Mo<sub>2</sub>Se<sub>3</sub>Te (P-3m1) (ordering with P-3m1 symmetry, 6% of pairs unlike) was studied in PBE+D3(BJ), where its density equals 7.439 g/cm³, its mean distance to the nearest neighbour equals 2.560 Å, its lattice constant a equals 3.327 Å and its lattice constant c equals 25.91 Å.

Within DFT-LDA, PbS<sub>2</sub>Sn (P-1) is found to have an energy relative to the Pmc21 order of 3.391 meV/atom.

Within DFT (PBE), Ag<sub>4</sub>La<sub>2</sub>PbZn (R-3m) is found to have a volume of 23.9 Å³/atom.

Within DFT (PBEsol), O<sub>7</sub>Sr<sub>3</sub>TiZr (I4mm) is found to have a volume of 13.8 Å³/atom.

Within GFN1-xTB (tight binding), GeN<sub>4</sub>Si<sub>2</sub> (P2<sub>1</sub>/m) (-1% [010] uniaxial strain) is found to have a lowest optical phonon at the zone centre (negative if imaginary) of 111.7 cm⁻¹.

SeTe<sub>2</sub>Zn<sub>3</sub> (P3m1) was studied in GW (G₀W₀@LDA), where its computed smallest direct gap equals 1.214 eV.

Within SCAN, MgZn4O5 (I-4m2) (at 5 GPa) is found to have a hole mass (harmonic mean over directions) of 0.774 m_e.

A nanosheet of Ga<sub>6</sub>S<sub>3</sub>Se<sub>2</sub>Te (uniaxially strained by +1.6% along a shortest lattice vector, transverse dimensions unchanged) was studied in DFT (PBEsol), where its energy relative to the unstrained cell equals 1.538 meV/atom and its uniaxial stress, positive in tension equals 1.123 N/m.

Within DFT (PBE), GaN<sub>3</sub>Sc<sub>2</sub> (P-3m1) is found to have an energy of formation of -1.26 eV/atom.

CHf<sub>2</sub>N (Cm) was studied in DFT-LDA (remark: doubtful: it includes the strain energy of another functional's geometry), where its energy relative to the C2/m order equals -8.325 meV/atom.

Within PET-OMAD-S (machine-learned potential), AsGa<sub>4</sub>P<sub>2</sub>Sb (Cm) is found to have a lowest optical phonon at the zone centre (negative if imaginary) of 52.99 cm⁻¹.

Within DFT (PBE), AlGaP2 (P-4m2) is found to have a density of 3.157 g/cm³, a mean distance to the nearest neighbour of 2.382 Å, a lattice constant a of 3.895 Å, a lattice constant c of 5.501 Å and a mean distance from the Al site to its 4 nearest neighbours of 2.380 Å.